ordered AlSb0.125As0.875 [F-43m, cubic], Ni_{Al}, an ordered alloy, on the 16e site with 3 As + 1 Sb neighbours at a mean 2.49 Å by DFT (r2SCAN) (remark: this charge state isn't settled) -> Bader charge on Ni for defect charge state q = +1 0.13 e, Bader charge on Ni for defect charge state q = 0 0.22 e